First-principles data

We ran rev-vdW-DF2 on Al(CH3)3 adsorbed on Cl-precovered (5.6 nm⁻²) Al-terminated RuAl(100) (periodic surface cell of 1.07 square nanometres) (remark: the search may have missed a lower arrangement of the layer) and found that its net adsorbate charge (Bader partitioning of the electron density) is -0.22 e, its adsorption-induced work function shift Δφ is -0.58 eV and its highest unscaled harmonic adsorbate frequency ω_max is 3013 cm-1.
We ran rev-vdW-DF2 on MoCl4 adsorbed on Mo(321) precovered with 16.2 B per nm² (1.11 nm² cell) (remark: a pose with a barely broken bond is lower; an adsorbed state may be short-lived; it may split as it lands; the search may have missed a lower arrangement of the layer) and found that its net adsorbate charge (Bader partitioning of the electron density) is -0.74 e, its adsorption-induced work function shift Δφ is 0.37 eV and its highest unscaled harmonic adsorbate frequency ω_max is 382 cm-1.